Computed values

Q: What does ωB97X-D3(BJ) give for the prereaction complex for the ligand exchange PtF6(g) + TiCl4(g) → PtClF5(g) + TiCl3F(g) (S = 1)?
A: The Pt-F distance (bond that the reaction breaks) is 2.03 Å, the Pt-F Mayer bond order (bond that the reaction breaks) is 0.37, the Ti-Cl distance (bond that the reaction breaks) is 2.42 Å, the Ti-Cl Mayer bond order (bond that the reaction breaks) is 0.65, the Pt-Cl distance (bond that the reaction forms) is 3.90 Å and the Pt-Cl Mayer bond order (bond that the reaction forms) is 0.00.

Q: What does ωB97X-D3(BJ) give for the transition state of the gas-phase ligand exchange Pt(CH3)F5 + Al(CH3)3 → Pt(CH3)2F4 + Al(CH3)2F (triplet path)?
A: The Pt-F distance (breaking bond) is 3.99 Å, the Pt-F Mayer bond order (breaking bond) is 0.00, the Al-C distance (breaking bond) is 2.55 Å, the Al-C Mayer bond order (breaking bond) is 0.30, the Pt-C distance (forming bond) is 3.14 Å and the Pt-C Mayer bond order (forming bond) is 0.10.